DFT results

GGA-PBEsol run on Ta3WO6 [R3], Mo substituting for Ta (site 3 of 3), 1 in 12 finished: substitution energy = 0.18 eV
r2SCAN meta-GGA run on ThCr2Si2-type LaCo2Si2, point defect Pt_Co, site fraction 1/10 finished: substitution energy = -0.98 eV